DFT results

crystal & space group & case & method & remark & result \\
\hline
amorphous HfO$_2$ surface at a coverage of 6.7 F atoms per nm² & - & surface Hf atom (bonded to 3 O and 2 F, and to F of the adsorbate; 3.4 Å below the adsorbate-free surface's top heavy atom) beside reacted NF3 (split into NO (with O from the slab, with no bond to the surface) and 3 × F (on Hf)), adsorption density 0.84 nm⁻² & HSE06 ΔSCF on r²SCAN+rVV10 geometries & its lab check passed, but had no case like this; one small patch, and a learned potential made the glass; the surface is metastable, as it has a lower form; its calibration, in a metal, may not carry over; other products may be lower; less sure for a transition metal in a compound & core-level Hf 4f7/2 binding energy (from the vacuum level of the adsorbate-free surface, calibrated to one measured line) 23.10 eV \\
β-gallium sesquioxide & C2/m, #12 & complex of substitutional beryllium on the gallium site and a hydrogen interstitial defect, +1 charge state, spin-1/2, at the Ga site with 4 O neighbors at an average distance of 1.84 Å, near-C1 symmetry & DD-PBE0 on HSE06 geometries & - & net spin on all the Be atoms -0.01 electrons; net spin on all the Ga atoms -0.02 electrons; net spin on all the H atoms 0.00 electrons; net spin on all the O atoms 1.03 electrons \\
gallium zinc oxide (amorphous, 1 Ga per 2 Zn) & - & Zn atom (bonded to 4 O; 3.61 Å from the defect) at an O vacancy (charge 0; the missing O was bonded to 2 Ga and 1 Zn; nearest metals Zn at 1.5 Å, Ga at 1.9 Å, Ga at 2.4 Å, Ga at 2.9 Å and Zn at 3.2 Å) & r2SCAN & not checked against measurements; a learned potential made the glass; includes a lasting rearrangement of the glass; with the core hole its sign may differ & initial-state Zn 1s binding-energy shift (relative to its element's mean in the defect-free film) -0.53 eV; initial-state Zn 1s binding-energy shift (relative to the same atom without the defect) -0.36 eV \\
hydroxylated α-Al$_2$O$_3$(0001) surface (15.3 bridging OH nm⁻²) & - & reaction O-H* + O-Si(SiCl3)Cl2* → (O)2Si(SiCl3)Cl* + HCl (later ligand exchange; following O-H* + Si2Cl6 → O-Si(SiCl3)Cl2* + HCl; the grafted Si is bonded to one O and two OH of the surface; SiCl3 = trichlorosilyl), in-plane supercell area 1.37 nm² & r²SCAN+rVV10 & not checked against measurements & reaction energy (to the separated products, at the best site found) 0.68 eV \\
gas-phase protolysis Pt(CH3)2(cod) + HBr → Pt(CH3)(cod)Br + CH4 & - & cod: 1,5-cyclooctadiene & transition-state theory with Eckart tunneling on r²SCAN-D4//ωB97X-D3(BJ) & the same calculation in ωB97M-V missed its lab check on rates & log10 of the rate constant in cm³ molecule⁻¹ s⁻¹ (100 °C, high-pressure limit) -15.8; log10 of the rate constant in cm³ molecule⁻¹ s⁻¹ (200 °C, high-pressure limit) -15.4; log10 of the rate constant in cm³ molecule⁻¹ s⁻¹ (300 °C, high-pressure limit) -15.1; log10 of the rate constant in cm³ molecule⁻¹ s⁻¹ (400 °C, high-pressure limit) -14.9 \\
Si$_{0.5}$Ge$_{0.5}$(100) with OH-terminated Si and H-terminated Ge on every dimer, on alternate sides of the row & - & reaction O-H* + SiH3(NiPr2) → O-SiH3* + HNiPr2 (first ligand exchange), in-plane supercell area 1.22 nm² & transition-state theory on r²SCAN+rVV10 & this method missed its lab check on barriers; one random arrangement of the alloy & log10 of the rate constant of crossing the barrier in s⁻¹ (from the adsorbed state, 100 °C) 6.5; log10 of the rate constant of crossing the barrier in s⁻¹ (from the adsorbed state, 200 °C) 7.7; log10 of the rate constant of crossing the barrier in s⁻¹ (from the adsorbed state, 300 °C) 8.4; log10 of the rate constant of crossing the barrier in s⁻¹ (from the adsorbed state, 400 °C) 9.0 \\
cleavage of the Y(NCO)₂–NCO bond in gas-phase Y(NCO)₃ & - & - & B2GP-PLYP-D3(BJ)//ωB97X-D3(BJ) & not checked against measurements & bond dissociation energy at 0 K 5.39 eV \\
antipolar orthorhombic (Pbca) HfO2 with Sn on 6.25% of the cation sites & - & clamped to the polar phase's (111) plane at +2% biaxial strain, in its own lowest orientation, one quasi-random Hf30Sn2O64 cell & PBEsol & not checked against measurements & energy relative to the polar Pca21 film 0.0 meV per formula unit \\